DFT results

With optB88-vdW//rev-vdW-DF2, we obtain for F adatom on Si-terminated tetragonal MoSi2(112) (remark: the same calculation in rev-vdW-DF2 missed its lab check) a ΔE_ads (negative for stable adsorption) of -5.60 eV and a formation energy relative to HF(g) and H2(g) of -1.80 eV.

Calculations on AlHMe2 adsorbed on amorphous HfO2 with 6.7 OH per nm² (coverage 0.84 per nm², intact) with r2SCAN+rVV10 (remark: not checked against measurements; one small patch, and a learned potential made the glass; counts from the monomer, though the vapour can be largely dimers) yield a binding energy to the surface (negative if bound) of -2.17 eV.

Calculations on adsorbed CO2 on Al-terminated θ-CuAl2(001) with optB88-vdW//rev-vdW-DF2 (remark: the same calculation in rev-vdW-DF2 missed its lab check) yield a ΔE_ads (negative for stable adsorption) of -1.57 eV and a formation energy w.r.t. H2O(g) + CH4(g) + H2(g) of 0.30 eV.

With r2SCAN+rVV10//rev-vdW-DF2, we obtain for H2O adsorbed on the Rh(111) surface (remark: the same calculation in rev-vdW-DF2 missed its lab check; the slab's lower magnetic state isn't used) a ΔE_ads (negative for stable adsorption) of -0.64 eV.

With ωB97M-V//r2SCAN+rVV10, we obtain for dicobalt hexacarbonyl tert-butylacetylene adsorbed on β-Si3N4(0001) with 6.0 NH2 and 6.0 NH per nm² (coverage 0.67 per nm², intact) (remark: not checked against measurements) a binding energy to the surface (negative if bound) of -0.92 eV.

With RPBE//rev-vdW-DF2, we obtain for Si2H6 on Si-precovered Mo(110) (10.7 Si/nm²) (1.12 nm² cell) (remark: the same calculation in rev-vdW-DF2 missed its lab check on clean surfaces) a ΔE_ads (negative for stable adsorption) of 0.22 eV.

Calculations on HNMe2 adsorbed on amorphous Al2O3 with 7.2 F per nm² (coverage 0.90 per nm², intact) with ωB97M-V//r2SCAN+rVV10 (remark: not checked against measurements; one small patch, and a learned potential made the glass; the surface is metastable, as it has a lower form) yield a binding energy to the surface (negative if bound) of -2.08 eV.

With vdW-DF2, we obtain for SiH3(NEt2) adsorbed on Ru(0001), with a quarter layer of O in hcp hollows (2×2) (coverage 0.99 per nm², intact) (remark: not checked against measurements; at best metastable, as a reacted form is lower in r2SCAN+rVV10) a binding energy to the surface (negative if bound) of -1.02 eV.